Ru(0001) slab with an ordered (2×2) overlayer of O adatoms in threefold hcp positions (¼ monolayer), surface Ru atom (bonded to O and 9 Ru, and to O of the adsorbate; 1.1 Å below the adsorbate-free surface's top heavy atom; one of 2 alike) beside intact adsorbed MoO2Cl2, at a coverage of 0.99/nm² | RPBE ΔSCF on r2SCAN+rVV10 geometries (remark: its lab check passed, but had no case like this; at best metastable, as a reacted form is lower) | binding energy of the Ru 3d5/2 photoemission line (zero at the Fermi level, calibrated using one measured line): 280.16 eV | ΔBE(Ru 3d5/2) vs. the substrate peak: 0.16 eV